- Mg2BeB2C (space group P-6m2): DFT-r2SCAN modulus of rigidity 121 GPa, Young's modulus 283 GPa
- LiBeSb (space group R3m): r²SCAN+rVV10 modulus of rigidity 54 GPa, Young's modulus 124 GPa
- LuBeScHfO6 (space group P21): DFT-r2SCAN modulus of rigidity 68 GPa, Young's modulus 170 GPa
- AcPb3 (space group Cmcm): DFT-r2SCAN modulus of rigidity 23 GPa, Young's modulus 59 GPa